Calculated properties

- F₂O₆P₂Ti (space group P-3), at 1 GPa: HSE06+D3 cell volume per atom 12.6 A^3/atom
- InMn₂O₇Y (space group Imma): r2SCAN cell volume per atom 10.7 A^3/atom